DFT-r2SCAN run on In2Sc6CO (Fm-3m) finished: plasma frequency = 2.91 eV, rms Fermi velocity = 3.50 ×10⁵ m/s, resistivity times mean free path = 20.3 ×10⁻¹⁶ Ω m²
r²SCAN+U shifted to the HSE06 gap run on CoYF6 (C2) finished: onset of direct absorption at 1 per μm = 4.23 eV, theoretical onset above band gap = 0.08 eV, onset of direct absorption at 10 per μm = 5.09 eV, direct absorption at 589 nm = 0.00 per μm, efficiency of an ideal solar cell 0.5 μm thick by direct absorption = 0.0 %
r²SCAN+U run on MnMg3Tl4F12 (Im-3m) finished: mean Bader basin volume (Tl) = 23.9 Å³, mean Bader basin volume (Mg) = 4.7 Å³, mean Bader basin volume (Mn) = 9.6 Å³, mean Bader basin volume (F) = 13.4 Å³
r²SCAN+U run on MnCsPO4 (Pna21) finished: mean Bader charge (Cs) = 0.90 e, mean Bader charge (Mn) = 1.55 e, mean Bader charge (P) = 3.88 e, mean Bader charge (O) = -1.58 e
r²SCAN+U run on CaV(AsO4)2 (C2/m) finished: electron mass (at 2° from a) = 4.7 m_e, electron mass (along b) = 6.3 m_e, electron mass (at 2° from the normal to the ab plane) = 19 m_e
r²SCAN+rVV10 run on C18H12CuIN6S2 (P-1) finished: electrons per atom (filled shells, Cu 3d) = 9.7, band centre from the valence band top (filled shells, Cu 3d) = -0.95 eV, electrons per atom (filled shells, C 2p) = 2.4, band centre from the valence band top (filled shells, C 2p) = -6.32 eV, electrons per atom (filled shells, N 2p) = 3.3, band centre from the valence band top (filled shells, N 2p) = -5.05 eV
r²SCAN+rVV10 run on Rb2NpI2Cl4 (C2/m) finished: formation energy = -2.01 eV per atom
DFT-r2SCAN run on Ag5SeO6 (C2/m) finished: reflectance (450 nm) = 17 %, reflectance (550 nm) = 18 %, reflectance (633 nm) = 18 %, reflectance (650 nm) = 17 %
DFT-r2SCAN run on Pd3Y7 (P63mc) finished: electrons per atom (filled shells, Y 4d) = 2.0, band centre from the Fermi level (filled shells, Y 4d) = -1.51 eV, electrons per atom (filled shells, Pd 4d) = 9.3, band centre from the Fermi level (filled shells, Pd 4d) = -3.66 eV
DFT-r2SCAN run on Sr2AuGa4Ge3 (P-4m2) finished: interband ε2 (0.5 eV) = 82, interband ε2 (0.75 eV) = 31, interband ε2 (1 eV) = 26, interband ε2 (1.25 eV) = 23, interband ε2 (1.5 eV) = 22, interband ε2 (2 eV) = 26
r²SCAN+rVV10 run on Sr3Zn2Sb4 (C2/m) finished: states at the Fermi level = 0.10 per eV per atom
DFT-r2SCAN run on Rb3Sn2S2O8Cl3 (C2/m) finished: electron density of states mass = 1.7 m_e, effective density of conduction states at 300 K = 5.3e+19 per cm³, distance to the next conduction band = 0.50 eV, hole mass = 1.1 m_e, hole density of states mass = 2.5 m_e, effective density of valence states at 300 K = 1e+20 per cm³
DFT-r2SCAN run on Sc2Ni4P3 (P-62m) finished: states at the Fermi level = 0.42 per eV per atom
r²SCAN+rVV10 run on NiTa2Se6 (C2/m) finished: volume = 21.9 Å³ per atom
r²SCAN+rVV10 shifted to the HSE06 gap run on KS6Br (P-1) finished: refractive index at 589 nm (at 23° from b) = 1.92, refractive index at 589 nm (at 33° from c) = 2.02, refractive index at 589 nm (at 3° from a) = 2.54
r²SCAN+rVV10 shifted to the HSE06 gap run on PtKPS4 (I4/mcm) finished: refractive index at 589 nm (across c) = 2.05, refractive index at 589 nm (along c) = 2.59
r²SCAN+rVV10 run on C10H9BrRu (P21/m) finished: mean electron effective mass = 2.20 electron masses
DFT-r2SCAN run on Au2AgMg2 (P4/mbm) finished: nearest neighbours (Mg–Au) = 2.69 Å, nearest neighbours (Ag–Au) = 2.91 Å
r²SCAN+U run on SrFe2P2O8 (P21/c) finished: mean Bader charge (Sr) = 1.72 e, mean Bader charge (Fe) = 1.51 e, mean Bader charge (P) = 3.87 e, mean Bader charge (O) = -1.56 e
DFT-r2SCAN run on AuAg2La8 (C2/m) finished: reflectance (450 nm) = 63 %, reflectance (550 nm) = 68 %, reflectance (633 nm) = 69 %, reflectance (650 nm) = 68 %
r²SCAN+rVV10 run on Rb2ZnSnTe4 (I-42m) finished: electron density of states mass = 0.34 m_e, effective density of conduction states at 300 K = 5.1e+18 per cm³, distance to the next conduction band = 2.26 eV, hole mass = 0.81 m_e, hole density of states mass = 2.6 m_e, effective density of valence states at 300 K = 1.1e+20 per cm³
DFT-r2SCAN run on Mn4Zr3Ge4 (Immm) finished: electrons per atom (filled shells, Zr 4d) = 3.2, band centre from the Fermi level (filled shells, Zr 4d) = -2.33 eV, electrons per atom (filled shells, Mn 3d) = 5.7, band centre from the Fermi level (filled shells, Mn 3d) = -2.92 eV, electrons per atom (filled shells, Ge 4s) = 1.4, band centre from the Fermi level (filled shells, Ge 4s) = -9.56 eV
DFT-r2SCAN run on Mg3PtAg2 (P-3m1) finished: permittivity at 633 nm (ε1) = -14, permittivity at 633 nm (ε2) = 11
DFT-r2SCAN run on Ti5Fe4Ga (P4/mmm) finished: electrons per atom (filled shells, Ga 4p) = 2.6, band centre from the Fermi level (filled shells, Ga 4p) = -3.11 eV
r²SCAN+rVV10 run on Pt2PoSe3 (C2/m) finished: formation energy = -0.35 eV per atom
DFT-r2SCAN run on InBiF4 (I41/amd) finished: electron mass (in the ab plane) = 0.67 m_e, electron mass (along c) = 0.63 m_e
DFT-r2SCAN run on SnGe3 (P-4m2) finished: sunlight absorbed by an opaque piece = 56 %, daylight through a 10 nm film = 29 %, width of hyperbolic range = 0.00 eV, mean interband ε2 from 800 to 2500 nm = 7.7
DFT-r2SCAN run on Pt12TaY3 (P4/mmm) finished: electrons per atom (filled shells, Y 4d) = 2.2, band centre from the Fermi level (filled shells, Y 4d) = -3.42 eV, electrons per atom (filled shells, Ta 5d) = 3.7, band centre from the Fermi level (filled shells, Ta 5d) = -4.10 eV, electrons per atom (filled shells, Pt 5d) = 9.0, band centre from the Fermi level (filled shells, Pt 5d) = -3.29 eV
DFT-r2SCAN run on ScNi9In2 (R-3m) finished: plasma frequency = 3.45 eV, rms Fermi velocity = 2.64 ×10⁵ m/s, resistivity times mean free path = 12.6 ×10⁻¹⁶ Ω m², lowest plasma frequency = 3.24 eV, highest plasma frequency = 3.55 eV, resistivity times mean free path along best axis = 12.5 ×10⁻¹⁶ Ω m²
DFT-r2SCAN run on Mg2CaGe (P4/nmm) finished: wavelength (dip in reflectance) = 680 nm, reflectance (dip in reflectance) = 41 %
r²SCAN+rVV10 shifted to the HSE06 gap run on Rb2SiTe2S (P-1) finished: theoretical onset above band gap = 0.40 eV, onset of direct absorption at 10 per μm = 3.54 eV, direct absorption at 589 nm = 0.00 per μm, efficiency of an ideal solar cell 0.5 μm thick by direct absorption = 3.4 %
r²SCAN+U+rVV10 run on KTl2CrCl6 (P21/c) finished: sizes of spin moments (with spin-orbit coupling, Cr) = 2.73 μB, net spin moment (with spin-orbit coupling) = 3.00 μB per formula unit